DFT results

Compound & Symmetry & Functional & Result & experiment \\
\hline
cuprite (Cu$_2$O) & - & HSE06 & calculated minimum direct band gap 2.03 eV & band gap 2.1 eV (direct) \\
tetragonal Ag1 Ga1 Hg2 Se4 & I$\bar{4}$2m, tetragonal & HSE06 & calculated minimum direct band gap 0.60 eV; calculated energy gap including spin-orbit interaction 0.51 eV & - \\
tetragonal Ga4 Sb2 Sn1 Te1 & I$\bar{4}$, tetragonal & HSE06 & calculated minimum direct band gap 0.58 eV; density ρ 5.41 g/cm^3; energy relative to competing phases 23 meV atom⁻¹ & - \\
triclinic C$_{20}$H$_4$B$_2$F$_{10}$ & P$\bar{1}$, triclinic & HSE06+D3 & calculated minimum direct band gap 2.92 eV; density ρ 1.87 g/cm^3; energy relative to competing phases 436 meV atom⁻¹ & - \\
trigonal C6 Mg1 N6 Na4 S6 & P$\bar{3}$1c, trigonal & HSE06 & calculated minimum direct band gap 5.46 eV & - \\
orthorhombic Cr1 F1 O1 & Pmmn, orthorhombic & r2SCAN+U+rVV10 & calculated minimum direct band gap 2.44 eV & - \\
KPF6 & Fm-3m & HSE06 & calculated minimum direct band gap 9.52 eV & - \\
stannite Cu$_2$BeSnS$_4$ & - & HSE06 & calculated minimum direct band gap 1.16 eV & - \\